Pb₂ZrGeO₆ [R3m] | r²SCAN, static, by perturbation theory | directional maximum of static d_SHG for like polarizations 2.09 pm/V | static Kurtz–Perry coefficient d_KP 1.61 pm/V